DFT results

CsCl-type MnRh, under biaxial strain of +2.4% in the (110) plane, other dimensions fixed
functional: HSE06
mean density of states in a window of roughly ±0.2 eV centred on E_F: 0.379 states/eV per atom
spin polarization ratio near the Fermi energy: -20.05 %
largest local magnetic moment (spin contribution): 4.358 μB
strain energy per atom: 17.60 meV atom⁻¹
⟨σ_∥⟩ (tension positive): 7.349 GPa
measured: unstrained MnRh (tetragonal CuAu (L1_0) type, P4/mmm): ordered moment = 2.3 μB (for Mn, 77 K, neutron diffraction)